DFT results

formula	symmetry	system	theory	result
HfGe	Pnma	-	DFT (LDA)	average DOS within approximately ±0.2 eV of the Fermi level 0.224 states/eV per atom
BaY$_{2}$Se$_{3}$	P$\bar{3}$m1	-	OFR2	average DOS within approximately ±0.2 eV of the Fermi level 0.418 states/eV per atom
Ta$_{2}$CrIr	P4/mmm	under 4 GPa pressure	DFT-r2SCAN	average DOS within approximately ±0.2 eV of the Fermi level 0.642 states/eV per atom; average Fermi velocity 3.988 10⁵ m/s
Ba$_{2}$NbSnO$_{6}$	Fm$\bar{3}$m	-	DFT-HSE06	average DOS within approximately ±0.2 eV of the Fermi level 0.160 states/eV per atom; VRH shear modulus G 70.02 GPa; Young's modulus (Voigt–Reuss–Hill average) 180.3 GPa; elastic tensor component C$_{11}$ 250.3 GPa; elastic tensor component C$_{12}$ 87.34 GPa; elastic tensor component C$_{44}$ 63.26 GPa
TaPd$_{2}$	I4/mmm	-	optB86b-vdW	average DOS within approximately ±0.2 eV of the Fermi level 0.531 states/eV per atom; average Fermi velocity 3.978 10⁵ m/s
FeBi$_{2}$	Pnnm	-	optB88-vdW	average DOS within approximately ±0.2 eV of the Fermi level 0.927 states/eV per atom; spin polarization near the Fermi level -42.07 %; highest spin magnetic moment among all atomic sites 2.043 Bohr magnetons
hexagonal close-packed lutetium	-	under biaxial strain of +3% in the (11$\bar{2}$0) plane, other dimensions fixed	DFT-r2SCAN	average DOS within approximately ±0.2 eV of the Fermi level 1.778 states/eV per atom; average Fermi velocity 2.799 10⁵ m/s; orientationally averaged unscreened plasma frequency 3.837 eV; direction-averaged ρλ 10.52 10⁻¹⁶ Ω m²; strain energy per atom 18.21 meV/atom; ⟨σ$_{∥}$⟩ (tension positive) 2.975 GPa
MgRh$_{2}$In	P4/mmm	-	vdW-DF-cx	average DOS within approximately ±0.2 eV of the Fermi level 0.363 states/eV per atom; average Fermi velocity 6.231 10⁵ m/s